Calculated properties

Formula, Symmetry, Functional, Remark, Electron effective mass [m_e]
KNa2BiBr6, R3, DFT (r2SCAN), -, 1.41
Ge2NbO6Sc, Amm2, DFT (r2SCAN), -, 1.08
strontium magnesium cobalt oxide Sr3Mg2CoO6, C2, DFT (r2SCAN), -, 0.58
As2B3N, Cmc2_1, GFN1-xTB (tight binding), -, 0.34
rubidium strontium bismuth bromide RbSrBiBr6, P312, DFT (PBEsol), -, 0.98
HgPb2SeTe2, P1, HSE12s, -, 0.25
cadmium lead sulfide Cd2PbS3, P6_3mc, SCAN+rVV10, doubtful, 0.61
CaSeTe4Zn4, Imm2, TASK, -, 0.21
Al2Ge4O11, P-1, rVV10, -, 0.41
BrI3N4Th4, I4mm, DFT (r2SCAN), -, 0.84
GeHfO4, Cmmm, DFT (r2SCAN), -, 0.37
Lu2B2O4SeS, Cm, r2SCAN+D3(BJ), -, 0.96